Q: What does HSE give for B on C's site with added H near the interface of SiO2 on the polar faces of 4H-SiC (6.4 Å into the 4H-SiC from interface 1, the Si face, (0001), of 4H-SiC against SiO2) (remark: one site in one model; the passivant doesn't stay bonded at the defect; this method missed its lab check)?
A: The E_t − E_v (0/-2), 4H-SiC is 2.79 eV.